{"formula": "InGaZnO4 quenched into the amorphous state at 270 K ps⁻¹", "case": "Ga atom (with a share of the trapped electrons; neighbours O at 1.84, 1.84 and 1.86 Å; nearest metal In at 2.57 Å; 3.54 Å from the defect) at interstitial H (charge -1; as a hydroxyl; nearest metals Zn at 2.6 Å, Zn at 2.7 Å, Zn at 2.8 Å, In at 2.9 Å and In at 3.3 Å)", "xc": "LAK on r2SCAN geometries", "remark": "such values missed their lab check; a learned potential made the glass; metals trap two of the electrons, and in HSE06 such forms are almost never as stable as charge +1; includes a lasting rearrangement of the glass", "C_Q(⁷¹Ga) [MHz]": 10.2, "electric field gradient asymmetry parameter": 0.32}